Simulation summary

Task: estimate the rev-vdW-DF2 result for HI(ads) → H(ads) + I(ads) on Co/Si-terminated CoSi(100) with a preadsorbed I coverage of 6.0 nm⁻² (1.17 nm² cell).
Answer: I-H distance in the transition state (breaking bond) 1.93 Å, magnitude of the transition state's imaginary frequency (rigid slab) 741 cm-1, net Bader charge on the adsorbate in the transition state -0.23 e and zero-point correction to the forward barrier -0.08 eV